AlAs (F-43m, No. 216) (shear plane (111), shear direction [11-2], isotropic tension held at 2 GPa, remaining stresses relaxed, with the hydrostatically expanded crystal as the stress and strain reference) was studied in r2SCAN, where its strain normal to the plane (at 21% shear strain) equals -0.2 %, its strain normal to the plane (at 24.5% shear strain) equals -0.4 %, its strain normal to the plane (at 28% shear strain) equals -0.7 %, its strain normal to the plane (at 31.5% shear strain) equals -1.0 %, its strain normal to the plane (at 35% shear strain) equals -1.3 % and its strain normal to the plane (at 38.5% shear strain) equals -1.7 %.